DFT results

Within r2SCAN with HSE06 band edges, a lanthanum substitutional on calcium (La_Ca) in CaAl4S7 in Pmn21 (remark: further charges may be stable) is found to have a number of unpaired electrons (q = +1) of 0.00 and a number of unpaired electrons (q = 0) of 1. Within HSE06, a niobium substitutional on molybdenum (Nb_Mo) in TmMoO4F in C2/m (remark: further charges may be stable; 4f levels left out) is found to have a transition level ε(0/-1) measured from the VBM of 1.45 eV and a transition level ε(0/-1) measured down from the CBM of 3.77 eV. Within HSE06, a (110)-oriented monoclinic PdSe2 surface (top layer half a layer of Pd, then Se, from the bulk band edges) is found to have an E_vac − E_VBM of 5.6 eV. Within r2SCAN+rVV10 with HSE06 band edges, an yttrium substitutional on cadmium (Y_Cd) in CdIn4P4Se in R3m (in the growth that favours it most) is found to have a formation energy with the Fermi level at midgap of 0.98 eV. A lithium substitutional on magnesium (Li_Mg) in ordered Mg0.5Cd0.5Se in P-4m2 was studied in DD-RSH-CAM (remark: further charges may be stable), where its transition level ε(+1/-1) measured from the VBM equals 0.82 eV and its transition level ε(+1/-1) measured down from the CBM equals 2.38 eV. The (011) surface of orthorhombic Y2Mo3O12 in Pbcn (ending in 2 O (out of 3 O) over Mo (out of MoO), O (out of MoO), O, O, O, O, O (out of 3 O), O, Y2Mo2, 6 O, Y2Mo2, O, 3 O, O, O, O, O, MoO, MoO, O, O, O, O, 3 O and O, from the bulk band edges) was studied in r2SCAN, where its electron affinity (EA) equals 4.1 eV. A neutral palladium vacancy (V_Pd) in CeMg2Si2-type BaPd2As2 (Pd-rich) was studied in r2SCAN, where its unrelaxed defect formation energy equals 0.94 eV and its change in net magnetisation equals 0.0 μ_B. a (102)-oriented BaNd2CoS5 surface in I4/mcm (top layer Nd, then S, from the bulk band edges) was studied in HSE06 (remark: 4f levels left out), where its E_vac − E_VBM equals 5.5 eV. a (001)-oriented CaMgAg surface in Pnma (top layer Mg, then Ag) was studied in r2SCAN, where its tensile surface stress τ averaged over in-plane directions equals 0.3 N/m. An aluminum substitutional on beryllium (Al_Be) in clinobarylite (BaBe2Si2O7) was studied in r2SCAN with HSE06 band edges, where its PL band width W(300 K) for hole capture by the -1 state equals 1.11 eV. a (001)-oriented SrAu2Ge2 surface in I4/mmm (top layer Sr, then Ge) was studied in r2SCAN, where its work function Φ equals 2.1 eV. A molybdenum substitutional on arsenic (Mo_As) in Zn2As2O7 in C2/c (site 8f at 0.07 0.48 0.87, in the growth that favours it most) was studied in r2SCAN with HSE06 band edges, where its defect formation energy at the valence band maximum (q = +1) equals -2.29 eV, its defect formation energy at the valence band maximum (q = 0) equals 0.91 eV and its defect formation energy at the valence band maximum (q = -1) equals 4.28 eV.